r²SCAN+rVV10 gives the reaction Zn(CH3)2(g) → ZnCH3* + CH3* (dissociative adsorption; ZnCH3 goes to the As atom and CH3 to the Ga atom) at two bonded surface atoms (bare Ga and bare As) on clean GaAs(110) surface (1.35 nm² surface cell) a net Bader charge of the reacting As atom at the saddle point of -0.77 e, a net Bader charge of the reacting Ga atom at the saddle point of 0.79 e, a net Bader charge of the reacting Zn atom at the saddle point of 0.83 e and a net Bader charge of the reacting C atom at the saddle point of -0.53 e.